DFT results

GGA-PBE gives the (11-20) facet of trigonal HgZnS2 (P3m1) (4.0 Å film) a nearest-neighbor distance averaged over all atoms of 2.326 angstrom, a film thickness t from the outermost nuclear positions of 2.567 angstrom and a shortest interatomic distance d_min of 2.273 angstrom. GGA-PBE gives the (100) surface of Fe3Co2Pd (Cmmm) (6.0 Å film) a nearest-neighbor distance averaged over all atoms of 2.473 angstrom, a film thickness t from the outermost nuclear positions of 4.282 angstrom and a shortest interatomic distance d_min of 2.426 angstrom. PBE+D3(BJ) gives a sheet of BVCGe (R3m) (4 layers) a nearest-neighbor distance averaged over all atoms of 1.955 angstrom, an out-of-plane distance between the outermost atoms of 26.08 angstrom and an average interlayer distance d of 7.282 angstrom. PBE+D3(BJ) predicts that an isolated sheet of monoclinic WMoO4 (Cm) (3 layers) has a nearest-neighbor distance averaged over all atoms of 2.030 angstrom, an out-of-plane distance between the outermost atoms of 12.48 angstrom and an average interlayer distance d of 5.011 angstrom. PBE+D3(BJ) gives a sheet of 1T-TaS2 (P-3m1) (2 layers) a nearest-neighbor distance averaged over all atoms of 2.467 angstrom, an out-of-plane distance between the outermost atoms of 8.884 angstrom and an average interlayer distance d of 5.792 angstrom. GGA-PBEsol predicts that the (010) surface of NbVO5 (Cm) (5.5 Å film) has a nearest-neighbor distance averaged over all atoms of 1.738 angstrom, a film thickness t from the outermost nuclear positions of 4.974 angstrom and a shortest interatomic distance d_min of 1.597 angstrom. GGA-PBEsol predicts that the (11-20) facet of rhombohedral InGa2Al2P5 (R3m) (5.9 Å film) has a nearest-neighbor distance averaged over all atoms of 2.357 angstrom, a film thickness t from the outermost nuclear positions of 4.673 angstrom and a shortest interatomic distance d_min of 2.313 angstrom. rev-vdW-DF2 predicts that an isolated sheet of trigonal zirconium oxysulfide (ZrOS) (P3m1) (3 layers) has a nearest-neighbor distance averaged over all atoms of 2.279 angstrom, an out-of-plane distance between the outermost atoms of 12.82 angstrom and an average interlayer distance d of 5.193 angstrom. r2SCAN meta-GGA predicts that the (100) facet of monoclinic Lu4S5O (C2) (14.7 Å film) has a nearest-neighbor distance averaged over all atoms of 2.405 angstrom, a film thickness t from the outermost nuclear positions of 13.08 angstrom and a shortest interatomic distance d_min of 2.130 angstrom. GGA-PBE predicts that the (010) facet of orthorhombic barium fluoride (6.2 Å film) has a nearest-neighbor distance averaged over all atoms of 2.556 angstrom, a film thickness t from the outermost nuclear positions of 5.039 angstrom and a shortest interatomic distance d_min of 2.518 angstrom. DFT-LDA predicts that the (100) facet of white tin (tin) (17.3 Å film) has a nearest-neighbor distance averaged over all atoms of 2.946 angstrom, a film thickness t from the outermost nuclear positions of 14.52 angstrom and a shortest interatomic distance d_min of 2.946 angstrom. GGA-PBEsol gives the (11-20) surface of PbSiC2 (R3m) (10.2 Å film) a nearest-neighbor distance averaged over all atoms of 1.887 angstrom, a film thickness t from the outermost nuclear positions of 10.24 angstrom and a shortest interatomic distance d_min of 1.390 angstrom. GGA-PBEsol gives the (11-20) surface of Ga2NAs (P3m1) (5.4 Å film) a nearest-neighbor distance averaged over all atoms of 2.092 angstrom, a film thickness t from the outermost nuclear positions of 4.594 angstrom and a shortest interatomic distance d_min of 1.847 angstrom. GGA-PBEsol predicts that the (110) facet of half-Heusler TiNiSi (7.8 Å film) has a nearest-neighbor distance averaged over all atoms of 2.314 angstrom, a film thickness t from the outermost nuclear positions of 5.849 angstrom and a shortest interatomic distance d_min of 2.276 angstrom. GGA-PBE predicts that a (001) film of MgSiO3 (about 7 Å thick, with Se for the outermost O) has a nearest-neighbor distance averaged over all atoms of 1.889 angstrom, an out-of-plane distance between the outermost atoms of 8.437 angstrom and a d_NN between a substituted site and the rest of the film of 2.272 angstrom. GGA-PBEsol gives the (110) surface of AlSb (Cmcm) (8.4 Å film) a nearest-neighbor distance averaged over all atoms of 2.740 angstrom, a film thickness t from the outermost nuclear positions of 7.239 angstrom and a shortest interatomic distance d_min of 2.727 angstrom. GGA-PBE gives the (110) surface of CsRbGeF6 (F-43m) (6.4 Å film) a nearest-neighbor distance averaged over all atoms of 2.087 angstrom, a film thickness t from the outermost nuclear positions of 5.285 angstrom and a shortest interatomic distance d_min of 1.820 angstrom. GGA-PBEsol predicts that the (001) surface of monoclinic ZrO2 (P21/c) (5.2 Å film) has a nearest-neighbor distance averaged over all atoms of 1.983 angstrom, a film thickness t from the outermost nuclear positions of 4.463 angstrom and a shortest interatomic distance d_min of 1.969 angstrom. GGA-PBE gives the (110) facet of tetragonal PbBi (P4/mmm) (12.5 Å film) a nearest-neighbor distance averaged over all atoms of 3.426 angstrom, a film thickness t from the outermost nuclear positions of 9.898 angstrom and a shortest interatomic distance d_min of 3.327 angstrom. GGA-PBE predicts that the (100) facet of monoclinic Co6Pd (C2/m) (4.2 Å film) has a nearest-neighbor distance averaged over all atoms of 2.395 angstrom, a film thickness t from the outermost nuclear positions of 3.416 angstrom and a shortest interatomic distance d_min of 2.365 angstrom. GGA-PBE predicts that the (11-20) surface of Pb2SnSSe2 (P3m1) (6.5 Å film) has a nearest-neighbor distance averaged over all atoms of 2.698 angstrom, a film thickness t from the outermost nuclear positions of 4.250 angstrom and a shortest interatomic distance d_min of 2.545 angstrom. GGA-PBEsol predicts that the (010) surface of WMo4 (Fmmm) (4.4 Å film) has a nearest-neighbor distance averaged over all atoms of 2.550 angstrom, a film thickness t from the outermost nuclear positions of 2.101 angstrom and a shortest interatomic distance d_min of 2.496 angstrom. GGA-PBE predicts that the (10-10) facet of wurtzite aluminum nitride (P63mc) (10.8 Å film) has a nearest-neighbor distance averaged over all atoms of 1.848 angstrom, a film thickness t from the outermost nuclear positions of 8.934 angstrom and a shortest interatomic distance d_min of 1.775 angstrom. GGA-PBE predicts that the (101) facet of CuAu-type NaBi (11.3 Å film) has a nearest-neighbor distance averaged over all atoms of 3.295 angstrom, a film thickness t from the outermost nuclear positions of 8.549 angstrom and a shortest interatomic distance d_min of 3.173 angstrom. GGA-PBE predicts that the (100) facet of tetragonal InAgTe2 (P-421m) (14.7 Å film) has a nearest-neighbor distance averaged over all atoms of 2.734 angstrom, a film thickness t from the outermost nuclear positions of 15.42 angstrom and a shortest interatomic distance d_min of 2.656 angstrom. GGA-PBEsol predicts that the (010) facet of monoclinic Pd2GeSi (P21/m) (3.5 Å film) has a nearest-neighbor distance averaged over all atoms of 2.392 angstrom, a film thickness t from the outermost nuclear positions of 3.002 angstrom and a shortest interatomic distance d_min of 2.355 angstrom. GGA-PBE gives the (10-10) facet of hexagonal YNiAl (P-62m) (18.1 Å film) a nearest-neighbor distance averaged over all atoms of 2.661 angstrom, a film thickness t from the outermost nuclear positions of 16.79 angstrom and a shortest interatomic distance d_min of 2.522 angstrom. GGA-PBEsol gives the (11-20) facet of hexagonal CsLuS2 (P63/mmc) (5.9 Å film) a nearest-neighbor distance averaged over all atoms of 2.758 angstrom, a film thickness t from the outermost nuclear positions of 5.148 angstrom and a shortest interatomic distance d_min of 2.512 angstrom. r2SCAN+D3(BJ) predicts that a sheet of BiSb5Se2Te7 (Cm) (2 layers) has a nearest-neighbor distance averaged over all atoms of 2.958 angstrom, an out-of-plane distance between the outermost atoms of 17.80 angstrom and an average interlayer distance d of 10.31 angstrom. GGA-PBE gives the (001) facet of cubic GaHg (P213) (5.7 Å film) a nearest-neighbor distance averaged over all atoms of 2.830 angstrom, a film thickness t from the outermost nuclear positions of 3.198 angstrom and a shortest interatomic distance d_min of 2.814 angstrom. PBE+D3(BJ) predicts that an isolated sheet of monoclinic molybdenum ditelluride (2 layers) has a nearest-neighbor distance averaged over all atoms of 2.732 angstrom, an out-of-plane distance between the outermost atoms of 10.80 angstrom and an average interlayer distance d of 6.684 angstrom. GGA-PBEsol gives the (11-20) surface of MoN (P63/mmc) (4.2 Å film) a nearest-neighbor distance averaged over all atoms of 2.055 angstrom, a film thickness t from the outermost nuclear positions of 2.702 angstrom and a shortest interatomic distance d_min of 2.030 angstrom.